{"formula": "aluminum on the gallium site with added hydrogen near the interface of a-SiO2 on a-InGaZnO4", "case": "2.6 Å into the amorphous InGaZnO4 from interface 1", "xc": "DFT-HSE06", "remark": "one site in one model; not checked against measurements", "binding energy (positive if bound) relative to interstitial H 6.0 Å into the amorphous InGaZnO4 (Fermi level at the VBM of amorphous InGaZnO4) [eV]": 0.16, "binding energy (positive if bound) relative to interstitial H 6.0 Å into the amorphous InGaZnO4 (Fermi level at mid-gap of amorphous InGaZnO4) [eV]": 0.16, "binding energy (positive if bound) relative to interstitial H 6.0 Å into the amorphous InGaZnO4 (Fermi level at the CBM of amorphous InGaZnO4) [eV]": 0.16}